## Si$_{0.5}$Ge$_{0.5}$(100) surface in which each Si–Ge dimer has OH on Si and H on Ge, with the OH alternating between the two sides of the row, reaction MoOCl4 → MoOCl3* + Cl* (opening one of the surface's Si-Ge bonds), 1.22 nm² cell, gas at 10 Pa
transition-state theory on HSE06-D3(BJ)//r²SCAN+rVV10 results
remark: r2SCAN+rVV10 missed its lab check on sticking probabilities; a lower path may exist; an electron probably moves on adsorption; one random arrangement of the alloy; the saddle covers only part of the step; the saddle may be that of another motion; with estimated vibrations
log10 of the rate constant from the adsorbed state in s⁻¹ at 250 °C: 2.3

## Ru(0001) (clean surface), reaction [C8H17S]* + HfCp(NMe2)3 → NMe2* + [C8H17S]Hf(C5H5)(NMe2)2 (HfCp(NMe2)3 = (cyclopentadienyl)tris(dimethylamido)hafnium) at a full inhibitor layer of 1-octanethiol (bound by OctSH → C8H17S* + ½ H2; 5.7 per nm²), 1.57 nm² cell, gas at 10 Pa
transition-state theory on optB88-vdW//r²SCAN+rVV10 results
remark: not checked against measurements; from a constrained structure, not a true saddle; with estimated vibrations
log10 of the rate constant from the adsorbed state in s⁻¹ at 250 °C: -90.1

## disordered RuO$_2$ layer on Ru(0001), with 3.8 OH per nm² (a model of ruthenium's native oxide), reaction Ru(tmm)(CO)3 → Ru(tmm)(CO)2* + CO (Ru(tmm)(CO)3 = tricarbonyl(trimethylenemethane)ruthenium) at a full inhibitor layer of butylphosphonic acid (bound by BuPO3H2 + OH* → PC4H10O3* + H2O; 3.8 per nm²), 1.57 nm² cell, gas at 10 Pa
transition-state theory on rev-vdW-DF2//r²SCAN+rVV10 results
remark: not checked against measurements; from a constrained structure, not a true saddle; its electronic state is in doubt; one patch of a glass that a learned potential made; with estimated vibrations
log10 of the rate constant from the adsorbed state in s⁻¹ at 250 °C: -29.9

## amorphous HfO2 with 6.7 OH per nm², reaction O-H* + Hf(NMe2)4 → O-Hf(NMe2)3* + HNMe2 (Hf(NMe2)4 = tetrakis(dimethylamido)hafnium) at a full inhibitor layer of benzotriazole (bound by benzotriazole + OH* → C6H4N3* + H2O; 4.2 per nm²), less one molecule per cell,, 1.19 nm² cell, gas at 10 Pa
transition-state theory on rev-vdW-DF2//r²SCAN+rVV10 results
remark: not checked against measurements; a lower path may exist; a surface atom is drawn up, over an unknown barrier; an unconfirmed saddle; one patch of a glass that a learned potential made; with estimated vibrations
log10 of the rate constant from the adsorbed state in s⁻¹ at 250 °C: -12.3

## α-cristobalite SiO2(101) with 4.9 Si-H per nm², reaction Ru(PhEt)(Et-chd) → RuC16H22(H)* (in which its Ru-C bond parts, with what it took from the surface in brackets; Ru(PhEt)(Et-chd) = (1-ethyl-1,4-cyclohexadiene)(ethylbenzene)ruthenium), 1.63 nm² cell, gas at 10 Pa
transition-state theory on ωB97M-V//r²SCAN+rVV10 results
remark: r2SCAN+rVV10 missed its lab check on sticking probabilities; a lower path may exist; with estimated vibrations
log10 of the rate constant from the adsorbed state in s⁻¹ at 250 °C: -4.7

## TiN(111) with a full monolayer of O at the next-layer N lattice sites and 1/3 ML H bonded to O, reaction Ru(acac)2(CO)2 → Ru(acac)2(CO)* + CO (Ru(acac)2(CO)2 = bis(acetylacetonato)dicarbonylruthenium), 1.62 nm² cell, gas at 10 Pa
transition-state theory on optB88-vdW//r²SCAN+rVV10 results
remark: r2SCAN+rVV10 missed its lab check on sticking probabilities; the saddle may be that of another motion; with estimated vibrations
log10 of the rate constant from the adsorbed state in s⁻¹ at 250 °C: -6.7

## W(110) (clean surface), reaction HfCpCl3 → C5H4Cl3Hf* + H* (by C-H scission; HfCpCl3 = trichloro(cyclopentadienyl)hafnium) at a full inhibitor layer of butanethiol (bound by BuSH → C4H9S* + ½ H2; 6.1 per nm²), 1.48 nm² cell, gas at 10 Pa
transition-state theory on rev-vdW-DF2//r²SCAN+rVV10 results
remark: not checked against measurements; from a constrained structure, not a true saddle; the inhibitors move aside, over an unknown barrier; with estimated vibrations
log10 of the rate constant from the adsorbed state in s⁻¹ at 250 °C: -39.2

## Co(0001) (clean surface), reaction [C2H3O2]* + CoCp2 → C5H5* + [C2H3O2]Co(C5H5)* (CoCp2 = bis(cyclopentadienyl)cobalt) at a full inhibitor layer of acetic acid (bound by AcOH → C2H3O2* + ½ H2; 6.8 per nm²), 1.47 nm² cell, gas at 10 Pa
transition-state theory on rev-vdW-DF2//r²SCAN+rVV10 results
remark: not checked against measurements; a structure isn't fully relaxed; from a constrained structure, not a true saddle; its electronic state is in doubt; with estimated vibrations
log10 of the rate constant from the adsorbed state in s⁻¹ at 250 °C: -27.3